Computed values

Crystal & Space group & System & Functional & Volume [Å³/atom] \\
\hline
Ag2Cu2NiPdSn2 & Pm & 3 + 3 superlattice & DFT-PBEsol & 15.3 \\